Calculated properties

Pd at the (10-12)[1-210] symmetric tilt grain boundary in hcp Ru, substituting on the most compressed Ru site, one solute atom per 0.69 nm²; r²SCAN (remark: this method missed its lab check); E_seg vs. substitutional solute in bulk Ru (E_seg < 0: segregation favored) 0.01 eV